First-principles data

Task: estimate the RPBE ΔSCF on r²SCAN+rVV10 geometries result for a surface Rh atom (bonded to 9 Rh, and to Cl of the adsorbate; 0.1 Å above the adsorbate-free surface's top heavy atom) beside intact adsorbed SiMe3Cl on pristine rhodium (111) substrate (coverage 1.01 per nm²) (remark: its lab check passed, but had no case like this; at best metastable, as a reacted form is lower).
Answer: core-level Rh 3d5/2 binding energy (from the Fermi level, calibrated to one measured line) 306.90 eV and core-level Rh 3d5/2 binding-energy shift (relative to the substrate's own line) -0.32 eV

Task: estimate the HSE06 result for interstitial H near the interface of Hf₀.₅Zr₀.₅O₂/SiO₂ on Si(001) (2.8 Å into the amorphous SiO2 from interface 3, the second interface of SiO2 with Hf0.5Zr0.5O2, bonded to 1 O at charge +1, bonded to 1 Hf at charge -1) (remark: one site in one model).
Answer: net spin moment (charge state +1) 0.00 μB, length of the H atom's shortest bond, to O (charge state +1) 0.975 Å and intrinsic atomic orbital (IAO) charge of the H atom (charge state +1) 0.40 e

Q: What does HSE06 give for oxygen vacancy near the a-Al₂O₃/a-In₃GaZn₂O₈ interface (2.3 Å into the amorphous In3GaZn2O8 from interface 1, at a site bonded to 2 Ga + 1 Zn) (remark: one site in one model; shallow levels aren't counted; includes a wider rearrangement of the stack; a lower structure may be missing)?
A: The stable charge across the gap of amorphous In3GaZn2O8 is 2 e.

Q: What does HISS give for one added water molecule (whole or as two hydroxyls) in amorphous In-Ga-Zn oxide (In:Ga:Zn = 1:2:1) (at a site beside a void where it rests at charge 0 as two hydroxyls, with O bonded to Ga at 2.06 Å, In at 2.19 Å, In at 2.39 Å, and O bonded to Ga at 1.90 Å, Zn at 2.20 Å, Zn at 2.32 Å) (remark: a learned potential made the glass; not checked against measurements, and a related check on crystals missed; one site in one model; includes a lasting rearrangement of the glass)?
A: The energy as two hydroxyls less that as the whole molecule is -0.85 eV.

Q: What does ωB97M-V without VV10//ωB97X-D3(BJ) give for gaseous MoCl (name: molybdenum monochloride)?
A: The dipole moment is 4.79 D.

Q: What does PBEsol at r²SCAN's lattice give for Sn on Si's site next to interstitial Si in diamond cubic Si (space group Fd-3m) (charge +2, C2v symmetry, atom: the defect's Si, with 9 Si and 1 Sn as neighbours)?
A: The single-atom (Einstein) wavenumber (stiffest axis, with all other atoms held, 64-site cell, one k-point) is 253 cm-1.

Q: What does r2SCAN give for Al at the Σ13 (314̄0)[0001] symmetric tilt grain boundary in hcp Ru (one solute atom per 0.83 nm²) (remark: not checked against measurements; the host has moments that may be an artifact)?
A: The free-surface segregation energy from a substitutional site in bulk Ru (negative if bound) (solute left where the cleavage finds it) is -1.13 eV.

Task: estimate the r2SCAN result for the WC(202̄1) twin GB (WC prototype) (remark: not checked against measurements).
Answer: work of separation 5.10 J/m²

Task: estimate the PBEsol result for tungsten at a substitutional site (W_Mo) in Mo (space group Im3̄m, cubic) (remark: this method missed its lab check).
Answer: change in formation energy at a hydrostatic volume change of -1.5% 11 meV, change in formation energy at a hydrostatic volume change of +1.5% -9 meV, change in formation energy at -2% biaxial strain in the (110) plane 21 meV, change in formation energy at +2% biaxial strain in the (110) plane -8 meV, change in formation energy at -1% strain under uniaxial stress along [100] 4 meV and change in formation energy at +1% strain under uniaxial stress along [100] -3 meV

Task: estimate the HSE06 result for 1T-Nb₂CS₂ (r2SCAN structure) (remark: without dispersion, so weakly bound layers or chains may lie too far apart).
Answer: ballistic conductance per area (across the (0001) plane) 0.0756 ×10¹⁵ S/m², ballistic conductance per area (across the (10-10) plane) 0.474 ×10¹⁵ S/m², ballistic conductance per area (across the (11-20) plane) 0.482 ×10¹⁵ S/m² and ballistic conductance per area (across the (10-11) plane) 0.453 ×10¹⁵ S/m²

Task: estimate the scalar-relativistic CCSD(T) result for a free pair of neutral scandium and gallium atoms (lowest electronic state found, head-on collision, by centre-of-mass energy) (remark: not checked against measurements).
Answer: distance of closest approach (at 1000 eV) 0.523 Å and distance of closest approach (at 3000 eV) 0.3586 Å

Q: What does harmonic transition-state theory on optB88-vdW//rev-vdW-DF2 give for the reaction Mo((CH3)3CN)* → MoN* + CH3C(CH3)CH3* on Mo/N-terminated β-Mo2N(001) (remark: the same calculation in rev-vdW-DF2 missed its lab check on barriers; the program warned about an electronic state; the barrier may be too low, as DFT didn't follow the whole path)?
A: The log10 of the forward rate constant in s⁻¹ (200 °C) is -2.7, the log10 of the forward rate constant in s⁻¹ (300 °C) is 0.1 and the log10 of the forward rate constant in s⁻¹ (400 °C) is 2.1.

Q: What does LAK on r²SCAN geometries give for an In atom (bonded to 5 O; 2.70 Å from the defect) at interstitial H (charge +1; as a hydroxyl; nearest metals Zn at 2.7 Å, In at 2.7 Å, In at 2.9 Å, Zn at 3.0 Å and In at 3.2 Å) in amorphous indium-zinc oxide (2:1 In:Zn) (remark: such values missed their lab check, which had only other elements; a learned potential made the glass; the sign means little, as η is near 1)?
A: The quadrupole coupling C_Q of ¹¹⁵In is -212 MHz.

Q: What does r²SCAN+rVV10 give for tricarbonyl(1,3-cyclohexadiene)ruthenium adsorbed on H/O/TiN(111) with a full O layer on the next-layer N sites and an H:O ratio of 1:3, H sitting on O (0.93 nm² cell) (remark: not checked against measurements)?
A: The molecular adsorption energy (negative if bound) is -0.90 eV.

Task: estimate the r2SCAN result for an O atom (bonded to 1 In and 3 Ga; 2.55 Å from the defect) at an O vacancy holding two H (charge 0; as two H on metals; the missing O was bonded to 3 In and 1 Zn; nearest metals Zn at 1.9 Å, In at 2.2 Å, In at 2.2 Å, In at 2.3 Å and Ga at 3.1 Å) in non-crystalline InGaZnO₄ formed by cooling at 3 kelvin per picosecond (remark: not checked against measurements; a learned potential made the glass; with the core hole its sign may differ).
Answer: initial-state O 1s binding-energy shift (relative to its element's mean in the defect-free film) 0.31 eV and initial-state O 1s binding-energy shift (relative to the same atom without the defect) 0.01 eV

Task: estimate the PBEsol on r²SCAN+rVV10 geometries result for a shorted capacitor of polar (Pca21) Hf0.5Zr0.5O2 (001) between Mo(110) electrodes (8 cation planes thick, ordered alloy, bcc Mo strained to fit the film, abrupt single-domain model, polarization counted from cubic fluorite, with 1 O removed for each outermost cation at its top interface, polarized away from the top interface) (remark: not checked against measurements).
Answer: out-of-plane electric field in the film (negative if it opposes the polarization) 0.8 MV/cm

Q: What does ωB97M-V//ωB97X-D3(BJ) give for the reaction PdO⁻(g) → Pd(g) + O⁻(g) (remark: not checked against measurements; unsure, as CCSD(T) disagrees)?
A: The dissociation energy at 0 K is 2.08 eV.

Q: What does ωB97M-V/C-PCM//B3LYP-D4 give for the reaction Si(NH₂)₄ + H₂O → NH₃ + Si(OH)(NH₂)₃ in aqueous solution (undissociated molecules at 1 mol/L in pure water, no explicit solvent) (remark: checked against only a few measurements)?
A: The Gibbs energy of reaction at 25 °C is -54.9 kJ/mol.

Task: estimate the r2SCAN result for an O atom (bonded to 1 Ga and 3 Zn; 2.95 Å from the defect) at interstitial H (charge -1; as H on metal; nearest metals Zn at 1.6 Å, In at 2.1 Å, Zn at 2.5 Å, Ga at 2.5 Å and Zn at 3.2 Å) in a-InGaZnO (In:Ga:Zn = 2:1:2) (remark: not checked against measurements; a learned potential made the glass; usually not the lowest form at this charge; includes a lasting rearrangement of the glass; without the cell's charged background, about 0.2 eV higher per unit of positive charge; with the core hole its sign may differ).
Answer: initial-state O 1s binding-energy shift (relative to its element's mean in the defect-free film) 0.39 eV and initial-state O 1s binding-energy shift (relative to the same atom without the defect) 0.15 eV

Q: What does HSE06 (partly with r²SCAN force constants) + T-matrix and Boltzmann transport give for interstitial Fe in wurtzite AlN (space group P63mc) (charge +1, 3 unpaired electrons, no free-carrier scattering, 1e20 defects/cm³, 300 K, relaxation-time approximation) (remark: the same calculation in r2SCAN missed its lab check on dopants that give free carriers; the defect's scattering is probably a little low; leaves out scattering by the defect's spin or reorientation)?
A: The phonon frequency (below which 50% of the heat is carried) is 3.1 THz and the phonon mean free path (below which 50% of the heat is carried) is 560 nm.

Q: What does ωB97M-V//PBE0-D3(BJ) give for the gas-phase reaction AsCl3 + H2O → AsCl2(OH) + HCl (remark: not checked against measurements; the barrier from the reactants' complex may be much higher)?
A: The activation enthalpy at 298 K (one step, from separated reactants) is 61.8 kJ/mol, the Gibbs energy of activation at 298 K and 1 bar (one step, from separated reactants) is 105 kJ/mol, the Gibbs energy of activation at 500 K and 1 bar (one step, from separated reactants) is 135 kJ/mol and the Gibbs energy of activation at 700 K and 1 bar (one step, from separated reactants) is 166 kJ/mol.

Q: What does rev-vdW-DF2 give for SiH3 adsorbed on W(110)?
A: The shortest bond from adsorbate Si to surface W is 2.50 Å, the shortest bond from adsorbate H to surface W is 1.84 Å and the longest Si-H bond length within the adsorbate is 1.77 Å.

Task: estimate the DD-PBE0 on HSE06 geometries result for Al on Zr's site in HfZrO4 (space group Pc) (polar orthorhombic phase, Hf and Zr in alternate (001) planes, charge 0, spin 1/2, about C1 symmetry, nucleus: Zr with 7 O at 2.03 to 2.31 Å, 4.79 Å from the atom with the most spin) (remark: a lower, rearranged state exists; the isotropic part is numerically unsure by about 3 MHz; the isotropic part lacks core polarization).
Answer: isotropic ⁹¹Zr hyperfine coupling a -2.35 MHz

Task: estimate the RPBE result for magnesium at a substitutional site (Mg_Co) in alpha-Co (remark: this method missed its lab check).
Answer: change in formation energy at a hydrostatic volume change of -1.5% 94 meV, change in formation energy at a hydrostatic volume change of +1.5% -95 meV, change in formation energy at -2% biaxial strain in the (001) plane 155 meV, change in formation energy at +2% biaxial strain in the (001) plane -172 meV, change in formation energy at -1% strain under uniaxial stress along [100] 20 meV and change in formation energy at +1% strain under uniaxial stress along [100] -25 meV